First-principles data

[r2SCAN] Y2Pt6P (yttrium platinum phosphide) (space group C2/m): density of states N(E) averaged over approximately EF ± 0.4 eV = 0.356 states/eV per atom
[PBEsol] ScAs (space group P63/mmc), Ti substituting for Sc, 1 in 16: density of states N(E) averaged over approximately EF ± 0.4 eV = 0.274 states/eV per atom
[r²SCAN+D3(BJ)] infinite-layer CaCuO2: density of states N(E) averaged over approximately EF ± 0.4 eV = 0.170 states/eV per atom
[HSE06] Cu2RhSe4 (space group P2/m), neutral Se vacancy (next to 2 Cu and 2 Rh), 28-atom cell: density of states N(E) averaged over approximately EF ± 0.4 eV = 0.309 states/eV per atom